Simulation summary

At the DD-RSH-CAM level, Ca on Ti's site in tetragonal PbTiO3 (P4mm) (remark: a further charge may be stable) shows a most positive stable charge state of 0.00 e and a lowest charge state that is stable of -2 e.
At the DFT (r2SCAN) level, an In atom (bonded to 5 O; 2.44 Å from the defect) at interstitial H (charge +1; as a hydroxyl; nearest metals Zn at 2.4 Å, Ga at 2.4 Å, In at 2.4 Å, In at 2.5 Å and Zn at 2.6 Å) in amorphous indium gallium zinc oxide with an atomic ratio of In:Ga:Zn = 5:1:3 (remark: such values missed their lab check, which had only other elements; a learned potential made the glass) shows a ¹¹⁵In C_Q of -334 MHz and a quadrupolar asymmetry parameter η<sub>Q</sub> of 0.31.
According to r2SCAN+rVV10//rev-vdW-DF2, N<sub>2</sub> adsorbed on the Al-terminated NiAl(100) surface (remark: the same calculation in rev-vdW-DF2 missed its lab check) has a binding energy to the surface (negative if bound) of -1.09 eV and a formation energy referenced to gas-phase NH<sub>3</sub> and H<sub>2</sub> of 0.90 eV.
According to r2SCAN+rVV10, one Ne atom in GeS<sub>2</sub> (amorphous) (at one cell's bottleneck, centred 2.69 Å from the nearest atom of the undisturbed glass, closest contact Ne to S 2.78 Å) (remark: not checked against measurements; a learned potential made the glass; the top is approximate, as no saddle converged) has an energy barrier for permeation from the gas phase to the highest saddle point on the most favourable path through the glass of 0.13 eV, an E<sub>a</sub> for diffusion (highest transition state on the easiest route through the glass vs. the most stable site) of 0.26 eV and a ZPE correction to the permeation barrier of 0.02 eV.